Simulation summary

Compound  Symmetry  Theory  Energy of mixing ΔE_mix (reference states: GaSb and GaP, both in space group F-43m) [meV/atom]
ordered GaSb0.25P0.75  P-43m  PBE  55.42